When ordered Mg0.375Zn0.625S0.875Se0.125 in P3m1, No. 156 is calculated with DFT-PBEsol, the elastic Debye temperature θD is 326.2 K.